Simulation summary

NO_ads on ruthenium (0001) by rev-vdW-DF2 → shortest N-Ru distance (adsorbate N, surface Ru) 2.04 Å, r(N–O) within the adsorbate 1.23 Å